Calculated properties

the gas-phase dissociative ionization e⁻ + MoFCl → MoF⁺ + Cl + 2 e⁻ / PBE0-D3(BJ)//ωB97X-D3(BJ) (remark: not checked against measurements) / thermochemical threshold energy at 0 K 12.08 eV